First-principles data

With r2SCAN+SOC, we obtain for Ge-site Bi (Bi_{Ge}) (site 1 of 2) in IrPd₃Ge₂Si₂ (No. 6) (1 in 8) a density of states within about 0.4 eV of the Fermi level of 0.265 states/eV per atom.

With r²SCAN, we obtain for intermetallic TiZn₆ (No. 166) a calculated band gap of 0.00 eV.

With PBEsol, we obtain for intermetallic Ba₅Ag (No. 123) a formation energy of -0.05 eV per atom.

With r2SCAN+SOC, we obtain for Si-site Ge (Ge_{Si}) in Nb₄AlSiC₂ (No. 187) (1 in 4) a substitution energy of 0.13 eV.

With PBEsol, we obtain for N-site S (S_{N}) in potassium nitride (No. 193) (1 in 6) a density of states within about 0.4 eV of the Fermi level of 0.777 states/eV per atom.

With r²SCAN, we obtain for W-site Hf (Hf_{W}) in WRuB₄ (tungsten ruthenium boride) (No. 187) (1 in 4) (remark: doubtful) a substitution energy of 0.98 eV.

With HISS+SOC, we obtain for the (110) surface of LaYAgZn (P4mm) (10.2 Å film) (remark: doubtful: it includes the strain energy of another functional's geometry) a surface energy of 0.96 J/m².

With PBEsol, we obtain for the (112̄0) surface of Ir₂BiO₆ (iridium bismuth oxide) (No. 162) (10.6 Å film) (remark: not the ground state) a density of states within about 0.2 eV of the Fermi level of 0.767 states/eV per atom, a spin polarisation near the Fermi level of -0.59 % and a largest spin moment on one atom of 0.170 μB.

Calculations on ordered CdSn₀.₅Ge₀.₅As₂ (No. 121) with r2SCAN+SOC yield a density of states within about 0.4 eV of the Fermi level of 0.118 states/eV per atom.

Calculations on Pb₆STe₂Se₃ (No. 12) with HSE06 yield a calculated band gap of 0.94 eV.

With r2SCAN+rVV10, we obtain for intermetallic Mg₄Ag₃Al (No. 123) a density of states within about 0.4 eV of the Fermi level of 0.281 states/eV per atom.

With MACE-MPA-0 (machine-learned potential), we obtain for LuGaO₃ (lutetium gallium oxide) (No. 167) a formation energy of -2.81 eV per atom.

With r²SCAN, we obtain for a neutral Pt monovacancy (V_{Pt}) in intermetallic Ca₂PtAu (No. 225) (32-atom cell, from the pure elements) a formation energy of 1.59 eV.

Calculations on the (100) surface of LaIr₂GaGe (lanthanum iridium gallium germanide) (No. 129) (10.5 Å film) with HSE06 yield a density of states within about 0.2 eV of the Fermi level of 0.434 states/eV per atom.

With PET-OMat-S (machine-learned potential), we obtain for Zr₄Nb₄BiSb₃ (zirconium niobium bismuth antimonide) (No. 38) a volume of 21.7 Å³ per atom.

With PBEsol, we obtain for a neutral O monovacancy (V_{O}) (next to 1 Ir) in La₆IrO₁₂ (lanthanum iridium oxide) (No. 148) (38-atom cell, from the pure elements) a formation energy of 3.08 eV.